Formula & Symmetry & Method & Result \\
\hline
cesium cobalt titanium sulfide Cs$_2$CoTiS$_4$ & Fddd, no. 70 & r2SCAN+rVV10 & main component V$_{zz}$ of the EFG tensor at Cs 3.63 ×10²¹ V/m²; η of the EFG at Cs 0.83; absolute value of the nuclear quadrupole coupling constant of cesium 0.301 MHz; highest ν$_{NQR}$(Cs) 0.060 MHz; main component V$_{zz}$ of the EFG tensor at Co -6.44 ×10²¹ V/m²; η of the EFG at Co 0.17 \\
rubidium cerium yttrium oxide Rb$_3$CeY$_2$O$_6$ & C2/m, no. 12 & r2SCAN+U & volume 17.8 A^3/atom \\
intermetallic FePd$_2$Cu & I4/mmm, no. 139 & r²SCAN & G-modulus 67.9 GPa; elastic modulus 181 GPa; Poisson's ratio σ 0.33; crystal density 10.2 g/cm^3; bulk modulus B 180 GPa; A$_U$ 1.5 \\
silver cadmium antimonide AgCdSb & F$\bar{4}$3m, no. 216 & r2SCAN+rVV10 & bulk modulus 72 GPa \\
TaNiRhZn & F-43m & r²SCAN & mean Bader charge on tantalum atoms 1.38 e; mean Bader charge on nickel atoms -0.43 e; mean Bader charge on rhodium atoms -1.15 e; mean Bader charge on zinc atoms 0.21 e \\
yttrium copper oxide YCuO$_3$ & Pnma, no. 62 & r²SCAN & elastic stiffness constant C$_{11}$ 158 GPa; elastic stiffness constant C$_{12}$ 142 GPa; elastic stiffness constant C$_{13}$ 77.6 GPa; elastic stiffness constant C$_{22}$ 322 GPa; elastic stiffness constant C$_{23}$ 111 GPa; elastic stiffness constant C$_{33}$ 220 GPa \\
intermetallic Ni$_4$Cu$_3$Ga$_2$ & P$\bar{3}$m1, no. 164 & r²SCAN & absorptive part of the interband relative permittivity at 0.5 eV 76; absorptive part of the interband relative permittivity at 0.75 eV 72; absorptive part of the interband relative permittivity at 1 eV 34; absorptive part of the interband relative permittivity at 1.25 eV 22; absorptive part of the interband relative permittivity at 1.5 eV 19; absorptive part of the interband relative permittivity at 2 eV 14 \\
intermetallic NbPd$_4$ & I4/m, no. 87 & r²SCAN & minimum Nb–Pd interatomic distance 2.75 Å \\
C2/c FeO$_3$Si clinopyroxene & - & r2SCAN+U & average atomic basin volume of iron from Bader analysis 10.4 Å³; average atomic basin volume of silicon from Bader analysis 2.8 Å³; average atomic basin volume of oxygen from Bader analysis 14.2 Å³ \\
Ga$_{12}$O$_{19}$Sr magnetoplumbite & - & r²SCAN & bulk modulus 197 GPa \\
intermetallic CaCePt$_4$ & F$\bar{4}$3m, no. 216 & r²SCAN & mean Bader charge on calcium atoms 1.39 e; mean Bader charge on cerium atoms 1.56 e; mean Bader charge on platinum atoms -0.74 e \\
yttrium zirconium tantalum nitride Y$_3$Zr$_2$TaN$_6$ & C2/m, no. 12 & r²SCAN & absorptive part of the interband relative permittivity at 0.5 eV 42; absorptive part of the interband relative permittivity at 0.75 eV 47; absorptive part of the interband relative permittivity at 1 eV 17; absorptive part of the interband relative permittivity at 1.25 eV 7.7; absorptive part of the interband relative permittivity at 1.5 eV 4.2; absorptive part of the interband relative permittivity at 2 eV 1.8 \\
rubidium lithium lead chloride Rb$_3$Li$_2$PbCl$_9$ & P$\bar{3}$m1, no. 164 & r2SCAN+rVV10 & calculated electronic band gap 0.71 eV \\
Ag2InAl & P4/mmm & r²SCAN & ρλ along the worst axis 12.5 ×10⁻¹⁶ Ω m² \\
Cs2TeS2 & Cmc21 & r2SCAN+rVV10 shifted to the HSE06 gap & refractive index n$_a$ at 589 nm 2.74; RI at 589 nm (along b) 2.07; index of refraction along c at a wavelength of 589 nm 2.66 \\
intermetallic Ta$_4$Co$_4$Ir$_5$ & I4/m, no. 87 & r²SCAN & μ_0M_s 0.39 T; spin polarization ratio at the Fermi level -41 % \\
C$_7$H$_6$Cl$_2$N$_2$S & P$\bar{1}$, no. 2 & r2SCAN+rVV10 & C 2p PDOS per atom integrated over occupied states 2.6; C 2p-band center vs. VBM (occupied states) -5.39 eV; H 1s PDOS per atom integrated over occupied states 0.6; H 1s-band center vs. VBM (occupied states) -6.98 eV; N 2p PDOS per atom integrated over occupied states 3.9; N 2p-band center vs. VBM (occupied states) -5.92 eV \\
intermetallic Ta$_5$Mo$_4$Au & P4/mmm, no. 123 & r²SCAN & Ta-5d N(E$_F$) per eV per Ta atom 0.80; Mo-4d N(E$_F$) per eV per Mo atom 0.66; Au-5d N(E$_F$) per eV per Au atom 0.35 \\
europium platinum silicide EuPt$_2$Si$_2$ & I4/mmm, no. 139 & r²SCAN & fractional change in magnetic moment per fractional change in volume -0.06; bulk modulus B 123 GPa \\
C$_{28}$H$_{22}$Cd$_3$O$_{20}$P$_4$ & P$\bar{1}$, no. 2 & r2SCAN+rVV10 & electron effective mass 5.60 m₀ \\
Bi3MnSe6 & R3 & r2SCAN+rVV10 & Mn atomic magnetic moment μ(Mn) 3.97 Bohr magnetons \\
intermetallic Ta$_5$VSn$_2$ & P$\bar{4}$m2, no. 115 & r²SCAN & mean Bader charge on tantalum atoms 0.25 e; mean Bader charge on vanadium atoms 0.60 e; mean Bader charge on tin atoms -0.92 e \\
intermetallic Sr$_5$In$_2$Bi & I4/mcm, no. 140 & r²SCAN & formation enthalpy -0.65 eV atom⁻¹ \\
intermetallic TiNb$_{14}$Al & P4/mmm, no. 123 & r²SCAN & formation enthalpy -0.03 eV atom⁻¹ \\